DFT results

## orthorhombic KV3O7 (space group Pmmn)
r2SCAN results
density: 3.15 g/cm³
energy above competing phases: 33 meV/atom
cohesive energy: 5.73 eV/atom

## rhombohedral CaZr4S8 (space group R-3m)
r2SCAN+rVV10 results
net magnetic moment: 0.00 μB per atom

## orthorhombic strontium tetraborate (space group Pmn2_1), (110) face
r2SCAN results
surface energy: 0.98 J/m²

## monoclinic As2Te2S (space group P2_1/c)
r2SCAN+rVV10 results
bulk modulus: 21 GPa

## monoclinic BaSb3 (space group C2/m)
r2SCAN+rVV10 results
formation energy: -0.69 eV per atom

## inverse spinel magnesium indium oxide (space group Imma), (110) face
band alignment in G0W0 (on r2SCAN's bands) results
ionisation energy by G0W0: 7.48 eV
electron affinity by G0W0: 3.92 eV
margin for making hydrogen at pH 7 by G0W0: 0.11 eV
margin for making oxygen at pH 7 by G0W0: 2.23 eV
limiting margin for splitting neutral water by G0W0 at the most stable face: 0.11 eV

## 8H hexagonal perovskite Ba2CrTaO6
r2SCAN results
net magnetic moment: 0.00 μB per atom

## trigonal Zr10Sn7 (space group P-31m)
r2SCAN+rVV10 results
formation energy: -0.68 eV per atom

## orthorhombic DyRhZn (space group Pnma)
r2SCAN results
formation energy: -0.79 eV per atom

## tetragonal Mg2Cd3TeS4 (space group I-4m2), As(Te)
the study of a defect (r2SCAN+rVV10, against HSE06's band edges, with one trapped carrier's self-interaction removed) results
defect's formation energy in mid-gap, under the growth that favours it: 0.43 eV
defect's formation energy in mid-gap on its cheapest site, under the growth that favours it: 0.43 eV

## monoclinic Ag2Ga2TeSe3 (space group C2)
an optimally tuned hybrid (PBE-based) results
tuned share of exact exchange at short range: 31.1 %
spread of the Wannier function that it's tuned on: 3.06 Å²

## Sn3Se (space group Pmm2)
r2SCAN+rVV10 results
density: 6.61 g/cm³
energy above competing phases: 75 meV/atom
cohesive energy: 3.44 eV/atom
states at Fermi level: 0.35 per eV per atom

## EuZn5 (space group P6/mmm), (21-31) surface
r2SCAN+rVV10 results
work function: 3.83 eV

## monoclinic YTa3N6 (space group P2_1/m), V(N) (q = 0), at the N-rich extreme
r2SCAN results
formation energy: 0.24 eV

## ZrCu4Ag (space group F-43m), (110) surface
r2SCAN+rVV10 results
surface energy: 2.19 J/m²

## tetragonal LaCu2Ge2 (space group I4/mmm), (103) face
the study of adsorption in HSE06 (starting from r2SCAN's structures) results
adsorption energy of COOH by HSE06: -1.17 eV
adsorption energy of HCOO by HSE06: -2.33 eV
adsorption energy of COOH less that of HCOO by HSE06: 1.159 eV

## Na2Se2O7 (space group P-1)
r2SCAN+rVV10 results
depth of the self-trapped hole's level: 3.32 eV
hole self-trapping energy: 0.936 eV

## layered perovskite strontium pyroniobate (space group Cmc2_1)
HSE06 with spin-orbit coupling where it matters, over all directions results
mean electron effective mass: 1.32 electron masses

## LaTaO4 (space group Pbcm)
G₀W₀@r2SCAN, before the exciton results
theoretical band gap by G0W0, before the exciton: 4.61 eV

## tetragonal Hf4CN (space group I4_1md)
r2SCAN results
formation energy: -1.06 eV per atom

## tetragonal Sc4HfN5 (space group I4/m), (001) face
r2SCAN results
work function: 2.29 eV

## orthorhombic La2Ru3Ge5 (space group Ibam), (010) face
RPBE results
adsorption energy of CO by RPBE: -1.20 eV

## cubic Zr63Cu (space group Im-3m)
r2SCAN results
remark: the magnetic order is undecided
largest atomic moment: 0.32 μB
magnetisation: 0.01 T
size of the spin polarisation at Fermi level: 4 %

## RbCu5S3 (space group Pmma)
r2SCAN+rVV10 results
density: 5.26 g/cm³
energy above competing phases: 11 meV/atom
cohesive energy: 3.87 eV/atom